Computed values

At the DFT (PBEsol) level, layered hexagonal (held flat) ZnO with Cd on 25% of the cation sites (clamped to the wurtzite phase's (0001) plane at +1% biaxial strain, one quasi-random Zn36Cd12O48 cell) (remark: not checked against measurements) shows an energy difference from the wurtzite film, E − E_film(wurtzite) of 183.0 meV per formula unit.
At the DFT (r2SCAN) level, h-BN-like AlN with 8.33% Y substitution on the cation sublattice, layers constrained to be planar (-2% biaxial strain relative to the wurtzite phase's (0001) plane, one Al₄₄Y₄N₄₈ SQS cell) (remark: not checked against measurements) shows an energy difference from the wurtzite film, E − E_film(wurtzite) of 567.0 meV per formula unit.
According to HSE06 on r2SCAN+rVV10 geometries, layered hexagonal (held flat) GaN with Ca on 16.7% of the cation sites and Hf on 16.7% of the cation sites (clamped to the wurtzite phase's (0001) plane at 0% biaxial strain, one quasi-random Ga32Ca8Hf8N48 cell) (remark: not checked against measurements) has an energy difference from the wurtzite film, E − E_film(wurtzite) of 343.4 meV per formula unit.
At the DFT (LDA) level, planar-constrained hexagonal h-GaN with 8.33% of the cations replaced by Mg and 8.33% by Zr (-2% biaxial strain relative to the wurtzite phase's (0001) plane, one Ga₄₀Mg₄Zr₄N₄₈ SQS cell) (remark: not checked against measurements) shows an energy difference from the wurtzite film, E − E_film(wurtzite) of 543.5 meV per formula unit.